Computed values

3C-silicon carbide [No. 216], carbon-site chlorine, defect charge of +3 by HSE06 (partly with r2SCAN force constants) + T-matrix (remark: not checked against measurements; the defect's scattering is probably a little low; a weak resonance can come from the cell's size; from a small supercell, whose images affect the defect strongly) → resonant phonon-scattering frequency 6.6 THz